First-principles data

According to harmonic transition-state theory on RPBE//rev-vdW-DF2, the elementary step CH$_{3}$CH$_{2}$OH(ad) → CH$_{2}$CH$_{2}$OH(ad) + H(ad) on acac-modified Mo(110) (ligand density 2.3 nm⁻²) (1.75 nm² cell, acac: acetylacetonate) (remark: the layer has a lower arrangement that the search missed; the reactant is unbound in this method, so this means little) has a log10 of the forward rate constant in s⁻¹ (200 °C) of 0.5, a log10 of the forward rate constant in s⁻¹ (300 °C) of 2.4 and a log10 of the forward rate constant in s⁻¹ (400 °C) of 3.8.
At the harmonic transition-state theory on optB88-vdW//rev-vdW-DF2 level, the reaction cyclo[CH(CH2CH3)CH2CH2CH2CH2]* → cyclo[C(CH2CH3)CH2CH2CH2CH2]* + H* on Al-terminated NiAl(100) (remark: the same calculation in rev-vdW-DF2 missed its lab check on barriers; further bonds break past the saddle) shows a log10 of the forward rate constant in s⁻¹ (200 °C) of 2.4, a log10 of the forward rate constant in s⁻¹ (300 °C) of 4.1, a log10 of the forward rate constant in s⁻¹ (400 °C) of 5.3, a log10 of the backward rate constant in s⁻¹ (300 °C, per site at unit coverages) of 0.4 and a log10 of the reaction probability per collision from the gas (300 °C) of -6.8.
According to harmonic transition-state theory on r2SCAN+rVV10//rev-vdW-DF2, H elimination from adsorbed Si$_{3}$H$_{8}$ to adsorbed SiH$_{3}$SiH$_{2}$SiH$_{2}$ on Si-terminated IrSi(011) (lattice axes b < a < c) carrying 8.9 Cl/nm² (slab cell with a surface area of 1.57 nm²) (remark: the same calculation in rev-vdW-DF2 missed its lab check on clean surfaces' barriers; the saddle has no imaginary mode on a rigid slab; DFT didn't follow the whole path) has a log10 of the forward rate constant in s⁻¹ (200 °C) of 7.6, a log10 of the forward rate constant in s⁻¹ (300 °C) of 8.1, a log10 of the forward rate constant in s⁻¹ (400 °C) of 8.4 and a log10 of the backward rate constant in s⁻¹ (300 °C, per site at unit coverages) of -4.6.
At the harmonic transition-state theory on rev-vdW-DF2 level, SiCl$_{4}$* → SiCl$_{3}$* + Cl* on Co/Si-terminated CoSi(100) with 0.6 iPr-dad per nm² (1.56 nm² cell, iPr-dad: 1,4-diisopropyl-1,4-diazabutadiene) (remark: this method missed its lab check on clean surfaces' barriers; DFT didn't follow the whole path; may be too fast, as any rise to the separated fragments isn't counted) shows a log10 of the forward rate constant in s⁻¹ (200 °C) of 9.7, a log10 of the forward rate constant in s⁻¹ (300 °C) of 10.1 and a log10 of the forward rate constant in s⁻¹ (400 °C) of 10.5.
At the harmonic transition-state theory on rev-vdW-DF2 level, the reaction Al(N(CH3)2)3* → Al(N(CH3)2)2* + N(CH3)2* on Al-terminated θ-CuAl2(001) precovered with 8.2 Cl per nm² (1.83 nm² cell) (remark: this method missed its lab check on clean surfaces' barriers; the surface itself rearranges; the layer rearranges into a higher form than its reference, and a lower one may exist; getting through the layer probably has a higher barrier; only an estimate, as no saddle converged; may be too fast, as any rise to the separated fragments isn't counted) shows a log10 of the forward rate constant in s⁻¹ (200 °C) of -5.6, a log10 of the forward rate constant in s⁻¹ (300 °C) of -3.2, a log10 of the forward rate constant in s⁻¹ (400 °C) of -1.5 and a log10 of the reaction probability per collision from the gas (300 °C, if the layer doesn't block it) of -14.0.
According to harmonic transition-state theory on optB88-vdW//rev-vdW-DF2, dissociation of adsorbed SiH$_{3}$Cl into SiH$_{3}$* and Cl* on Si-terminated CoSi$_{2}$(111) bearing 3.4 acetylacetonate per nm² (1.49 nm² cell, acac: acetylacetonate) (remark: the same calculation in rev-vdW-DF2 missed its lab check on clean surfaces' barriers; the layer has a lower arrangement that the search missed; the surface itself rearranges; the layer rearranges into a higher form than its reference, and a lower one may exist; only an estimate, as no saddle converged) has a log10 of the forward rate constant in s⁻¹ (200 °C) of 4.4, a log10 of the forward rate constant in s⁻¹ (300 °C) of 5.5, a log10 of the forward rate constant in s⁻¹ (400 °C) of 6.2 and a log10 of the reaction probability per collision from the gas (300 °C, if the layer doesn't block it) of -7.0.
At the harmonic transition-state theory on optB88-vdW//rev-vdW-DF2 level, the reaction Rh(CH2CHCHCH2)(Cp)* + O* → Rh(CH2CHCHCH2)* + cyclo[CH(O)CHCHCHCH]* on Rh(100) (remark: the same calculation in rev-vdW-DF2 missed its lab check on barriers; an adsorbate's ring lies on the surface, and has nearly left its metal; only an estimate, as no saddle converged) shows a log10 of the forward rate constant in s⁻¹ (200 °C, per site at unit coverages) of -3.3, a log10 of the forward rate constant in s⁻¹ (300 °C, per site at unit coverages) of -0.5 and a log10 of the forward rate constant in s⁻¹ (400 °C, per site at unit coverages) of 1.6.
At the harmonic transition-state theory on rev-vdW-DF2 level, the reaction Ru(Me-amd)2(CO)2* → Ru(CH3NC(CH3)NCH2)(Me-amd)(CO)2* + H* on Al-terminated RuAl(100) precovered with 1.9 CH3CH(CH2)CH3 per nm² (1.61 nm² cell, Me-amd: N,N'-dimethylacetamidinate) (remark: this method missed its lab check on clean surfaces' barriers; may be too fast, as any rise to the separated fragments isn't counted) shows a log10 of the forward rate constant in s⁻¹ (200 °C) of 1.5, a log10 of the forward rate constant in s⁻¹ (300 °C) of 3.4 and a log10 of the forward rate constant in s⁻¹ (400 °C) of 4.8.
According to harmonic transition-state theory on rev-vdW-DF2, the reaction AlCl3* → AlCl2* + Cl* on Al/Ir-terminated IrAl(110) precovered with 7.8 Cl per nm² (cell cross-section 1.02 nm^2) (remark: this method missed its lab check on clean surfaces' barriers; an adsorbed state may be short-lived; it may split as it lands; the layer rearranges into a higher form than its reference, and a lower one may exist; only an estimate, as no saddle converged; may be too fast, as any rise to the separated fragments isn't counted; the reactant is unbound in this method, so this means little) has a log10 of the forward rate constant in s⁻¹ (200 °C) of 8.5, a log10 of the forward rate constant in s⁻¹ (300 °C) of 9.2 and a log10 of the forward rate constant in s⁻¹ (400 °C) of 9.7.
At the harmonic transition-state theory on optB88-vdW//rev-vdW-DF2 level, the reaction cyclo[C(CH2CO)CHCHCHCH]* → cyclo[C(CH2C)CHCHCHCH]* + O* on Ir(100) (remark: the same calculation in rev-vdW-DF2 missed its lab check on barriers) shows a log10 of the forward rate constant in s⁻¹ (200 °C) of 4.0, a log10 of the forward rate constant in s⁻¹ (300 °C) of 5.6, a log10 of the forward rate constant in s⁻¹ (400 °C) of 6.7 and a log10 of the backward rate constant in s⁻¹ (300 °C, per site at unit coverages) of 5.5.
According to harmonic transition-state theory on rev-vdW-DF2, the reaction [CH3][N]1[SiH2]2[N]([CH3])[C]12[CH3]* → cyclo[C(CH3)N(CH3)SiH2N(CH3)]* on Ni/Si-terminated NiSi(010) (axes b < a < c) (remark: this method missed its lab check on barriers; a bond is so stretched that an adsorbate may be little more than its pieces; further bonds break past the saddle) has a log10 of the forward rate constant in s⁻¹ (200 °C) of 8.2, a log10 of the forward rate constant in s⁻¹ (300 °C) of 9.1 and a log10 of the forward rate constant in s⁻¹ (400 °C) of 9.8.
At the harmonic transition-state theory on rev-vdW-DF2 level, the surface reaction Al(CH$_{3}$CH(CH$_{2}$)CH$_{3}$)(C5H5)(ad) → Al(CH$_{3}$CH(CH$_{2}$)CH$_{3}$)(ad) + C5H5(ad) on Al-terminated Ni$_{2}$Al$_{3}$ (10$\bar{1}$1) (remark: this method missed its lab check on barriers; no saddle, as the path falls straight to the products) shows a log10 of the forward rate constant in s⁻¹ (200 °C) of 11.3, a log10 of the forward rate constant in s⁻¹ (300 °C) of 11.7, a log10 of the forward rate constant in s⁻¹ (400 °C) of 12.0 and a log10 of the backward rate constant in s⁻¹ (300 °C, per site at unit coverages) of 3.8.